| Formula | Space group | Case | measured | Theory | Remark | Result |
|---|---|---|---|---|---|---|
| GeLuNO2 | Imma | - | - | BEEF-vdW | - | atomic volume 11.0 Å³ per atom |
| O6RuSrTe | P312 | at p = 10 GPa | - | MACE-MPA-0 (machine-learned potential) | - | atomic volume 13.4 Å³ per atom |
| Ca-Ir-Al compound CaIr2Al3 | P4/mmm | - | - | GGA-PBEsol | - | C33 170.5 GPa; C44 89.66 GPa; polycrystalline Poisson's ratio ν (Hill average) 0.228; speed of sound (longitudinal, polycrystalline) 5.244 km s⁻¹; polycrystalline transverse sound velocity 3.114 km s⁻¹; Debye temperature from elastic constants 405.6 K |
| Fe-Au compound FeAu5 | Cmmm | - | - | DFT-LDA | - | net magnetization 0.52 Bohr magnetons per atom |
| RbCdIrCl6 | P312 | - | - | TM | - | average electron effective mass 3.49 m₀ |
| Hf-Rh-Cu-Zn compound HfRhCuZn | I-4m2 | - | - | GGA-PBEsol | - | ρ(300 K) 56.4 uOhm cm |
| Co-Pt compound CoPt | Pmma | - | CoPt (CuAuI type, P4/mmm): ordered moment 1.6 μB (for Co, atomically ordered) | GGA-PBEsol | not the ground state | density of states within about 0.4 eV of the Fermi energy 1.454 states/eV per atom; highest spin moment of any atom 1.870 μ_B |
| Co2NbSi2 (cobalt niobium silicide) | I4/mmm | - | - | mBEEF | - | theoretical energy band gap 0.00 eV |
| MgBeSn2P2As2 | P1 | +3% biaxial strain in the (001) plane, other dimensions held | - | r²SCAN | - | theoretical lowest direct band-gap energy E_dir 0.947 eV |
| As2S5SeSn3 | P1 | +0.5% equibiaxial strain in (010) | - | PET-OMAD-S (machine-learned potential) | without LO-TO splitting | ω_max(Γ) 341 1/cm |
| AlBN2 | R3m | - | - | SOGGA11 | - | theoretical lowest direct band-gap energy E_dir 3.806 eV |
| CuF6Ge | P-1 | -1.5% biaxial strain parallel to (001), zero out-of-plane strain | - | HSE | - | theoretical energy band gap 4.57 eV |
| V-Ir-Rh compound V3IrRh2 | C2/m | - | - | PET-OMat-S (machine-learned potential) | - | isotropic shear modulus μ (Hill approximation) 99.41 GPa; modulus of elasticity (Hill average) 260.1 GPa; polycrystalline Poisson's ratio ν (Hill average) 0.308; speed of sound (longitudinal, polycrystalline) 5.691 km s⁻¹; polycrystalline transverse sound velocity 2.997 km s⁻¹; Debye temperature from elastic constants 416.2 K |
| HfSnO4 | Cmmm | - | - | HSE | - | theoretical lowest direct band-gap energy E_dir 4.148 eV |
| Ge2NbSi2Ta | C2/m | - | - | SOGGA | - | atomic volume 15.0 Å³ per atom |
| Hf-Zr-Cu compound HfZr2Cu | P4/mmm | -0.8% equibiaxial strain in (001) | - | PET-OMat-S (machine-learned potential) | - | ΔE vs. the undeformed cell 1.106 meV atom⁻¹; mean in-plane stress σ_∥ (positive = tensile) -1.094 GPa |